First-principles data

According to DFT (PBEsol), nickel replacing tin (Ni_Sn) in Ba₂O₆SnTi (space group P4mm) (substituted fraction x = 1/4) has an a-axis lattice constant of 5.673 Å, a unit-cell parameter c of 4.085 Å, an average nearest-neighbor distance at the 6-coordinate dopant site of 1.958 Å and a volume change per atom of -2.695 %.
According to r2SCAN+D3(BJ)-ATM, the (110) surface of BSbO4 (space group I41/amd) (4.4 Å film) has a VBM depth below vacuum of 8.40 eV.
At the PBE+D3(BJ) level, MoNbS₄ (space group C2/m) shows an a-axis lattice constant of 24.37 Å, a b-axis lattice constant of 3.232 Å, a unit-cell parameter c of 5.603 Å, a ρ of 4.901 g/cm^3, an avg. NN distance rNN of 2.416 Å and a β angle of the conventional unit cell of 103.1 deg.
According to HSE06+D3(BJ), the (10-10) surface of wurtzite AlN (space group P63mc) (13.5 Å film) has a calculated direct gap Eg,dir of 4.028 eV. Measurements on bulk AlN (2H wurtzite, P63mc) find a band gap of 6.3 eV (direct).
According to DFT (PBE), SSe₂Zn₃(101̄0) (space group P6₃mc) (10.3-Å-thick slab) has an EA of 3.96 eV.
At the DFT (PBEsol) level, Pb₄S₂SnTe₃ (space group R3̄m) shows a Voigt–Reuss–Hill shear modulus of 28.94 GPa, an aggregate Young's modulus Y (VRH) of 72.95 GPa, an elastic stiffness c11 of 87.63 GPa, an elastic stiffness c12 of 26.06 GPa and an elastic stiffness c13 of 39.71 GPa.
According to DFT (PBEsol), ordered Mg₀.₇₅Zn₀.₂₅Se (space group R3̄m) has a CBM effective mass of 0.26 m₀.
At the DFT (PBE) level, a neutral oxygen-site vacancy (V_O) in rock-salt NiO (supercell of 32 atoms, under oxygen-rich conditions) (remark: doubtful) shows a ΔEf of 1.44 eV.
According to DFT-LDA, an ultrathin sheet of S₂V (space group P3̄m1) (layer number N = 1) has a DOS within ~0.2 eV of EF of 0.770 states/eV per atom.
At the DFT (PBEsol) level, dhcp Cu(0001) (6.2-Å-thick slab) (remark: doubtful) shows a DOS within ~0.2 eV of EF of 0.352 states/eV per atom.
According to DFT (PBEsol), In2GaAlN4 (space group Pm) has an average distance from Ga to its 4 nearest neighbors of 1.958 Å and an average distance from In to its 4 nearest neighbors of 2.144 Å.
According to DFT-LDA, Sn substituting for Si in Ni2SiO4 (space group Fd-3m) (1 in 4) (remark: doubtful: it includes the strain energy of another functional's geometry) has a substitution energy E_sub of 4.08 eV.
At the DFT (PBEsol) level, In substituting for Pb in A15 Nb3Pb (space group Pm-3n) (25% In) (remark: doubtful) shows a DOS within ~0.4 eV of EF of 1.163 states/eV per atom.
At the MACE-MPA-0+D3(BJ) (machine-learned potential) level, an ultrathin sheet of ordered SnS₁.₂₅Se₀.₇₅ (space group Pm) (thickness of 2 layers) shows a cleavage energy of 0.36 J/m².
According to HSE06+D3(BJ), GeO₄Th(100) (space group I4₁/amd) (10.9-Å-thick slab) has an EA of 2.67 eV.
According to r2SCAN meta-GGA, HfN₂Ta (space group P6̄m2) has an a-axis lattice constant of 3.027 Å, a unit-cell parameter c of 5.557 Å, a ρ of 14.59 g/cm^3, an avg. NN distance rNN of 2.220 Å and a shortest nearest-neighbor distance of 2.206 Å.
At the DFT (PBEsol) level, bismuth replacing platinum (Bi_Pt) in a sheet of PtSe₂ (doped with 14.3% bismuth) (remark: doubtful) shows a DOS within ~0.4 eV of EF of 0.146 states/eV per atom.
At the DFT (PBE) level, a thin (100)-oriented layer of BiIn (thickness ~10 Å, As replacing the outermost Bi atoms) shows an avg. NN distance rNN of 2.856 Å, a thickness t measured between outermost atomic centres of 7.048 Å and a minimum distance d_min from a substitution site to any atom in the rest of the slab of 2.754 Å.
At the HSE06@PBE level, InGaO3 (space group R3c) shows a calculated band gap Eg of 3.29 eV. When InGaO3 (β-Ga2O3 type, C2/m) is measured, the band gap is 3.3 eV (approximate).
According to PW91, GaIn₂P₃(100) (space group Imm2) (8.0-Å-thick slab) (remark: doubtful: it includes the strain energy of another functional's geometry) has an E_surf of 0.60 J/m².
At the SevenNet-0 (machine-learned potential) level, ordered Ge₀.₂₅Sn₀.₂₅Si₀.₅O₂ (space group Pmmm) shows a B0 of 236 GPa.
According to DFT (PBEsol), the (0001) surface of VAlO3 (space group R-3) (9.1 Å film) has a workfunction of 3.45 eV.
At the r2SCAN meta-GGA level, aluminum replacing magnesium (Al_Mg) (site 2 of 2) in Mg₂O₇Zn₅ (space group R3m) (substituted fraction x = 1/6) shows a substitution energy E_sub of 0.01 eV.
According to DFT (PBEsol), the (110) surface of beta-brass (CuZn) (space group Pm-3m) (12.3 Å film) has an E_surf of 1.35 J/m².
At the SevenNet-l3i5 (machine-learned potential) level, a neutral aluminum-site vacancy (V_Al) in ordered Ga₁.₅Al₀.₅O₃ (space group Cm) (40-atom simulation cell, with respect to the elemental phases) shows a ΔEf of 12.02 eV.
According to r2SCAN meta-GGA, a neutral oxygen-site vacancy (V_O) (next to 2 Hf and 1 Sn) in HfO₄Sn (space group I4₁md) (24-atom simulation cell, with respect to the elemental phases) has a ΔEf of 4.97 eV.
According to rigid-ion Morse (force field), ordered Sn₀.₁₂₅Ge₀.₁₂₅Si₀.₇₅O₂ (space group Immm) has an atomic volume of 8.9 Å³/atom.
According to DFT (PBE), a neutral N vacancy (site 2 of 4) in In3GaN4 (space group P3m1) (32-atom cell, from the pure elements) has a ΔEf of 1.22 eV.
At the r2SCAN meta-GGA level, N substituting for O (site 4 of 6) in Mg3GaAlO6 (space group R3m) (1 in 24) (remark: doubtful: it includes the strain energy of another functional's geometry) shows a substitution energy E_sub of 4.45 eV.
According to PET-MAD-S 1.6+D3(BJ) (machine-learned potential), an ultrathin sheet of ordered W₀.₅Mo₀.₅STe (space group Cm) (thickness of 2 layers) has a cleavage energy of 0.53 J/m².
According to TPSS, Al₅GaP₄Sb₂ (space group P1) has a calculated widest band gap in the vicinity of the Fermi level of 0.477 eV and a calculated E_LUMO − E_HOMO of 0.477 eV.
According to RPBE, MnSb₄(110) (space group C2/m) (3.9-Å-thick slab) has a DOS within ~0.2 eV of EF of 0.565 states/eV per atom, an electron spin polarization in an energy window around EF of -20.86 % and a maximum site-projected spin moment of 3.742 μB.